First-principles data

Task: estimate the GGA-PBEsol result for polar orthorhombic (Pca21) ZrO₂ with Ba on 3.12% of the cation sites and compensating vacancies on 1.56% of the O sites ((001) thin film under -1% epitaxial strain, equal biaxial, one Zr₃₁BaO₆₃ SQS supercell, single-domain, Cartesian 1 along the longest lattice vector of the polar cell, 3 along +P with fluorite as the zero of polarization) (remark: not checked against measurements).
Answer: elastic constant C11 378 GPa, elastic constant C22 342 GPa, elastic constant C33 353 GPa, elastic constant C23 121 GPa, elastic constant C13 118 GPa and elastic constant C12 156 GPa